Computed values

With LAK, we obtain for CoSn₂ (space group Fm3̄m, No. 225) a density of electronic states g(E) within roughly 0.4 eV on either side of the Fermi level of 0.502 states/eV per atom.